Simulation summary

Pb3SnTe4 (space group P4/mmm)
functional: DFT (r2SCAN)
average volume per atom: 34 A^3/atom

Sr5Cr5O14 (space group R-3m)
functional: DFT (r2SCAN)
average volume per atom: 13 A^3/atom

CaScPt2 (space group P4/mmm)
functional: DFT (r2SCAN)
average volume per atom: 19 A^3/atom

Rh2Pt7 (space group P-31m)
functional: DFT (r2SCAN)
average volume per atom: 15 A^3/atom